Computed values

Crystal, Symmetry, System, Functional, Vacuum work function [eV]
MoIr2, #62, "(100) surface plane, thickness t = 9.5 Å", GAM, 4.71